r²SCAN-D4//ωB97X-D3(BJ) predicts that the product complex of the gas-phase protolysis Cu(acac)2 + HI → Cu(acac)I + Hacac (doublet; Hacac: acetylacetone (enol), acac: acetylacetonate) (remark: not checked against measurements) has an enthalpy change from the free reactants at 298 K of -58.5 kJ/mol. PW6B95-D3(BJ)//ωB97X-D3(BJ) predicts that the reactant complex of the gas-phase ligand exchange Rh(Me-amd)(CO)2 + BH3 → RhH(CO)2 + BH2N(C(CH3)(NCH3))(CH3) (singlet; Me-amd: N,N'-dimethylacetamidinate) (remark: not checked against measurements) has an enthalpy change from the free reactants at 298 K of -115.3 kJ/mol. r²SCAN-D4//ωB97X-D3(BJ) predicts that the reactant complex of the gas-phase oxidative addition RhCl(CO) + SiH2Cl2 → Rh(SiH2Cl)Cl2(CO) (triplet) (remark: not checked against measurements) has an enthalpy change from the free reactants at 298 K of -47.1 kJ/mol. ωB97M-V//ωB97X-D3(BJ) predicts that the entrance-channel complex of the gas-phase TaF5 + CH3OH → Ta(CH3O)F4 + HF protolysis (spin singlet) (remark: not checked against measurements) has an enthalpy change from the free reactants at 298 K of -108.5 kJ/mol.